Within r2SCAN+D3(BJ), Hf1 Pt3 S8 (space group P3̄m1) (-1.5% biaxial strain in the (0001) plane) is found to have a strain along the (0001) plane normal of 2.210 %. Within r2SCAN, Ge1 Lu2 Mg1 O6 (space group R3) (-1.2% biaxial strain in the (0001) plane) is found to have a strain along the (0001) plane normal of 1.055 %. Ge4 Ni2 Pd1 (space group R3̄m) (+3% biaxial strain in the (0001) plane) was studied in r2SCAN, where its strain along the (0001) plane normal equals -1.687 %. Mg1 O8 S2 Sr1 (space group R3̄) (+1.5% biaxial strain in the (0001) plane) was studied in HSE06, where its strain along the (0001) plane normal equals -1.308 %. Hf1 O6 Si1 Sn2 (space group R3) (-2% biaxial strain in the (0001) plane) was studied in r2SCAN+rVV10, where its strain along the (0001) plane normal equals 1.953 %. Within HSE06, Cd4 Se1 Te5 Zn2 (space group P3m1) (+1.5% biaxial strain in the (0001) plane) is found to have a strain along the (0001) plane normal of -1.039 %. Al3 As1 P2 (space group P3m1) (+2.25% biaxial strain in the (0001) plane) was studied in r2SCAN, where its strain along the (0001) plane normal equals -1.066 %. NaGeO6I (space group P312) (-1% biaxial strain in the (0001) plane) was studied in HSE06, where its strain along the (0001) plane normal equals 0.652 %. Within r2SCAN+D3(BJ), Mo2 S1 Se2 Te1 (space group R3m) (-2.4% biaxial strain in the (0001) plane) is found to have a strain along the (0001) plane normal of 1.440 %. Within r2SCAN, MgHg3S2Te2 (space group R3m) (+1% biaxial strain in the (0001) plane) is found to have a strain along the (0001) plane normal of -0.831 %. rhombohedral perovskite LaGaO₃ (+1.2% biaxial strain in the (0001) plane) was studied in r2SCAN, where its strain along the (0001) plane normal equals -0.745 %. S4 Ti1 Zr1 (space group P3̄m1) (-1.5% biaxial strain in the (0001) plane) was studied in r2SCAN+D3(BJ), where its strain along the (0001) plane normal equals 0.627 %. Within r2SCAN+rVV10, HfMoS3Te (space group P3m1) (+0.8% biaxial strain in the (0001) plane) is found to have a strain along the (0001) plane normal of -0.346 %. CaZrN2 (space group R-3m) (-0.5% biaxial strain in the (0001) plane) was studied in r2SCAN, where its strain along the (0001) plane normal equals 0.208 %. Within r2SCAN, In6 O12 W1 (space group R3̄) (-1.5% biaxial strain in the (0001) plane) is found to have a strain along the (0001) plane normal of 1.377 %. Si1 Sn1 (space group P6̄m2) (-1% biaxial strain in the (0001) plane) was studied in r2SCAN, where its strain along the (0001) plane normal equals 0.323 %. Within r2SCAN+D3(BJ), InGa3Te3S (space group P3m1) (-2% biaxial strain in the (0001) plane) is found to have a strain along the (0001) plane normal of 1.153 %. SnCdTe2 (space group P3m1) (+1.5% biaxial strain in the (0001) plane) was studied in r2SCAN+rVV10, where its strain along the (0001) plane normal equals -1.573 %. Within r2SCAN, Al1 O3 Ti1 (space group R3̄) (-0.5% biaxial strain in the (0001) plane) is found to have a strain along the (0001) plane normal of 0.366 %. CaBi2HfO6 (space group R3) (-1.2% biaxial strain in the (0001) plane) was studied in HSE06, where its strain along the (0001) plane normal equals 0.418 %. Within r2SCAN, Pd2 Pt1 (space group P3̄m1) (+3% biaxial strain in the (0001) plane) is found to have a strain along the (0001) plane normal of -3.019 %. ilmenite-type ZnTiO₃ (space group R3̄) (+2.4% biaxial strain in the (0001) plane) was studied in r2SCAN, where its strain along the (0001) plane normal equals -1.908 %. Within r2SCAN+D3(BJ), Ga1 In3 S2 Se2 (space group R3m) (-1% biaxial strain in the (0001) plane) is found to have a strain along the (0001) plane normal of 0.673 %. Within r2SCAN, As2 Cr1 Hf1 (space group P3̄m1) (-1% biaxial strain in the (0001) plane) is found to have a strain along the (0001) plane normal of 0.792 %. Within r2SCAN, Bi1 F1 Te1 (space group P6₃mc) (-2% biaxial strain in the (0001) plane) is found to have a strain along the (0001) plane normal of 2.514 %. Within r2SCAN+rVV10, Mo2 Nb1 Se2 Te4 (space group P3m1) (-1.5% biaxial strain in the (0001) plane) is found to have a strain along the (0001) plane normal of 0.764 %. Within r2SCAN, Ag1 Au2 In6 Ni3 (space group R3̄) (+1.5% biaxial strain in the (0001) plane) is found to have a strain along the (0001) plane normal of -1.023 %. Within r2SCAN, B1 Ga1 N1 Sb1 (space group P3m1) (+2.4% biaxial strain in the (0001) plane) is found to have a strain along the (0001) plane normal of -0.529 %. Within r2SCAN, Ga2 Pt1 Rh1 Ti2 (space group P6̄m2) (+1.6% biaxial strain in the (0001) plane) is found to have a strain along the (0001) plane normal of -1.510 %. F6 Rh1 Zn1 (space group R3̄) (+0.8% biaxial strain in the (0001) plane) was studied in r2SCAN, where its strain along the (0001) plane normal equals -0.586 %. t-Se (+3% biaxial strain in the (0001) plane) was studied in r2SCAN+D3(BJ), where its strain along the (0001) plane normal equals -1.177 %. Within r2SCAN, As1 In4 P2 Sb1 (space group P3m1) (-3% biaxial strain in the (0001) plane) is found to have a strain along the (0001) plane normal of 1.684 %.